The (10-11) surface plane of hexagonal Ta<sub>2</sub>N (space group P-31m) (10.0 Å film) was studied in DFT-r2SCAN, where its computed band-gap energy equals 0.0 eV. As measured, bulk Ta2N (hexagonal, P63/mmc) has a band gap of 0 eV (metallic, no gap).
Within DFT-r2SCAN, the (001) surface plane of monoclinic SnRuCe (space group C2/m) (14.4 Å film) is found to have a computed band-gap energy of 0.0 eV.
Within HSEsol+SOC, the (100) surface plane of orthorhombic AuNb (space group Cmme) (5.4 Å film) is found to have a computed band-gap energy of 0.0 eV.
monoclinic Nb<sub>2</sub>SnPtS<sub>8</sub> (space group Pm) was studied in optB88-vdW, where its computed band-gap energy equals 0.0 eV.